First-principles data

When Tl6O2Se [P31m] is calculated with DFT-HSE06, the calculated direct band gap is 1.34 eV.

When Li1 Lu1 Mg1 N2 [P3m1] is calculated with DFT-r2SCAN, the electronic dielectric permittivity εel (r2SCAN meta-GGA) is 5.90.

When CsTaMoO6 [Cc] is calculated with DFT-r2SCAN, the electronic dielectric permittivity εel (r2SCAN meta-GGA) is 4.56.

We ran DFT-HSE06 on Bi1 C2 K1 O6 [C2/c] and found that its net magnetic moment μ is 0.00 μB per atom.